Simulation summary

| crystal | symmetry | case | method | remark | result |
|---|---|---|---|---|---|
| PdGdKO3 | No. 12 | (001)-oriented surface, terminated by K over O | r²SCAN | - | mean of the two principal surface stresses (tension positive) 0.0 N/m |
| Ca8AsP3I4 | No. 166 | I antisite on the P site (IP), optimal growth conditions for forming the defect | r2SCAN+rVV10 with HSE06 band edges | further charges may be stable | formation energy in the +2 charge state with the Fermi level at the valence band maximum -2.84 eV; formation energy in the +1 charge state with the Fermi level at the valence band maximum -0.80 eV; formation energy in the 0 charge state with the Fermi level at the valence band maximum 1.42 eV |
| alpha-gallium oxide | No. 167 | substitutional S on the O site (SO) | r2SCAN with HSE06 band edges | further charges may be stable | zero-phonon energy for electron capture at a centre of charge +2 2.62 eV; Franck-Condon shift dFC for capture of an electron by a center of charge +2 2.56 eV; mean energy of the phonons coupled to electron capture by a center of charge +2 52 meV; lower bound on the Huang–Rhys factor S for electron capture in charge state +2 48.9; classical activation energy for non-radiative electron capture by a centre of charge +2 0.00 eV |
| ScMnSi2 | Pbam | dilute Te solute | r²SCAN | it replaces Si | enthalpy of dissolution per solute atom at saturation 1.84 eV; volume difference relative to the pure host 10.2 Å³ per solute atom |
| BaGe2P2 | No. 105 | (101)-oriented surface, terminated by 2 Ge over Ge and BaP2, from the bulk band edges | HSE | - | CBM depth below vacuum 3.36 eV |
| TiWN2 | P4/mmm | (110) surface, ending in TiWN2 over TiWN2 | r²SCAN | - | mean of the two principal surface stresses (tension positive) 7.9 N/m |
| Zr5Sb3S | No. 193 | (11-22)-oriented surface, terminated by Sb over 2 Zr | r²SCAN | - | γ_surf 1.04 J/m² |
| monoclinic GaTe | C2/m | F on Te's site, site 4i at 0.04 0 0.33 | HSE | - | trap level Et − Ev (+/-) 0.78 eV; trap depth Ec − Et (+/-) 0.90 eV; trap level Et − Ev (-/3-) 1.63 eV; trap depth Ec − Et (-/3-) 0.05 eV |
| UNiGa | P-62m | - | r²SCAN | - | formation energy -0.41 eV atom⁻¹ |
| monocalcium aluminate-II | - | substitutional F on the O site (FO), Wyckoff position 4e (0.49, 0.66, 0.56), at the chemical potential limit most favorable to the defect | r2SCAN with HSE06 band edges | - | formation energy (EF = Eg/2) -0.19 eV |
| orthorhombic perovskite barium titanate | - | Ba vacancy (VBa) | r2SCAN with HSE06 band edges | By its imaginary polar vibration the perfect crystal would distort at 0 K, and these numbers are for the undistorted form | trap level Et − Ev (2+/+) 0.73 eV; trap depth Ec − Et (2+/+) 3.01 eV |
| AlInP2 | No. 115 | (100)-oriented surface, terminated by InP over AlP, from the bulk band edges | HSE | - | VBM depth below vacuum 5.71 eV |